When cubic Mg<sub>3</sub>ScAg<sub>4</sub> intermetallic (space group Im-3m) is calculated with revTPSS (remark: doubtful: it includes the strain energy of another functional's geometry), the energy of mixing from ScAg and MgAg in the Pm-3m structure is 51.67 meV/atom.